Simulation summary

r2SCAN gives Ba5In3Ga2Sn (P-6m2) a ħω_p (intraband, unscreened) of 1.92 eV, a lowest principal unscreened plasma frequency of 1.34 eV, an energy of the lowest-lying plasmon of 9.89 eV, a solar absorptance of an opaque sample of 48 %, a fraction of daylight transmitted by a 10-nm-thick film of 26 % and a spectral width of the hyperbolic regime of 0.00 eV.
r2SCAN gives La2Y3Ru2 (C2/m) a number of 5d electrons per lanthanum atom in filled states of 2.3, a centroid of the occupied La 5d PDOS (EF = 0) of -1.74 eV, a number of 4f electrons per lanthanum atom in filled states of 0.2, a centroid of the occupied La 4f PDOS (EF = 0) of -1.62 eV, a number of 4d electrons per yttrium atom in filled states of 1.9 and a centroid of the occupied Y 4d PDOS (EF = 0) of -1.57 eV.
r2SCAN gives beta′-NbRu a ΔEf of -0.21 eV atom⁻¹.
r2SCAN+rVV10 predicts that ordered Cs1.5Rb0.5ZnCl4 (P-3m1) has an energy above hull (E_hull) of 55 meV/atom, a cohesive energy per atom of 3.19 eV atom⁻¹ and a mass density of 3.16 g cm⁻³.
r2SCAN gives SiC (P42/mnm) an energy above hull (E_hull) of 84 meV/atom, a cohesive energy per atom of 6.36 eV atom⁻¹ and a mass density of 3.09 g cm⁻³. Experimentally, SiC (phase not stated) has a cohesive energy of 6.34 eV per atom (bulk 3D crystal). Experimentally, SiC (α, P63mc) has a density of 3190 kg/m³ (ceramic).
r2SCAN predicts that Cu2ZnAlSe4 (I-42m) has a number of 3d electrons per copper atom in filled states of 9.7, a centroid of the occupied Cu 3d PDOS (EF = 0) of -1.96 eV, a number of 3d electrons per zinc atom in filled states of 10, a centroid of the occupied Zn 3d PDOS (EF = 0) of -6.90 eV, a number of 3p electrons per aluminum atom in filled states of 1.7 and a number of 4p electrons per selenium atom in filled states of 4.8.
r2SCAN+rVV10 predicts that CuMnInSe3 (Cm) has an average volume of copper atoms by Bader partitioning of 15.4 Å³, an average volume of manganese atoms by Bader partitioning of 15.3 Å³, an average volume of indium atoms by Bader partitioning of 20.9 Å³ and an average volume of selenium atoms by Bader partitioning of 31.5 Å³.
r2SCAN predicts that Ba3ZnGa4 (Pmmn) has a ΔEf of -0.46 eV atom⁻¹.
r2SCAN gives Nb6Ni16Si7 (Fm-3m) an ε2^inter(0.5 eV) of 97, an ε2^inter(0.75 eV) of 59, an ε2^inter(1 eV) of 35, an ε2^inter(1.25 eV) of 29, an ε2^inter(1.5 eV) of 26 and an ε2^inter(2 eV) of 27.
r2SCAN+U predicts that CsMnGaF6 (Imma) has a zz component of the Cs electric-field-gradient tensor in its principal axis system of 0.62 ×10²¹ V/m², a Cs-site field-gradient asymmetry parameter of 0.61, an abs(CQ) for Cs of 0.052 MHz, a highest Cs NQR frequency of 0.011 MHz, a zz component of the Mn electric-field-gradient tensor in its principal axis system of -3.39 ×10²¹ V/m² and a Mn-site field-gradient asymmetry parameter of 0.61.
r2SCAN predicts that Sc2Cu3Ga (Fmmm) has an ε2^inter(3 eV) of 8.8 and an ε2^inter(5 eV) of 8.8.
r2SCAN+rVV10 predicts that C12H10Cl2N2O4Pd (P-1) has an electron density-of-states effective mass of 7.7 m0, an effective density of states in the conduction band at room temperature of 5.3e+20 per cm³, an energy distance from the lowest conduction band to the next of 0.06 eV, a hole eff. mass of 4.4 m0, a hole density-of-states effective mass of 5.4 m0 and an effective density of states for holes at room temperature of 3.2e+20 per cm³.